PBEsol ΔSCF on r2SCAN geometries run on monoclinic hafnium(IV) oxide (P21/c), complex of Ta at the Hf position and the N interstitial (Ta_Hf–N_i), charge 0, on the O site with 3 Hf at 2.04 to 2.14 Å, atom: Ta with 7 O at 1.99 to 2.30 Å and 1 N at 2.04 Å, part of the defect (remark: such values missed their lab check, which had only other elements; the frozen core may make Ta's shifts 10 to 20% too large) finished: Ta 4f core-level binding energy shift relative to substitutional Ta on the Hf site in charge state +1 = -0.71 eV
PBEsol ΔSCF on r2SCAN geometries run on TaN(001)/a-HfO2/TaN(001) stack with 4.8 extra O atoms per nm², Ta atom (bonded to 2 O at 1.97 to 2.10 Å and 4 N at 2.00 to 2.16 Å; bonded to the added N; 0.6 Å outside the electrode's outer plane) at interstitial N (1.6 Å into the amorphous HfO2 from the electrode's outer plane) in a stack (remark: atoms' shifts narrowly missed their lab check; one small model of the interface; the stack has a lower, rebuilt form; includes a wider rearrangement of the stack) finished: Ta 4f CLS vs. the same atom with the defect absent = -0.61 eV, Ta 4f ΔBE, initial-state part (with defect minus without, same atom) = -0.89 eV, final-state contribution to the Ta 4f core-level shift relative to the same atom without the defect = 0.28 eV